First-principles data

Within HSE06, BaB4O7 (barium tetraborate) (#31) is found to have a calculated band gap of 8.73 eV.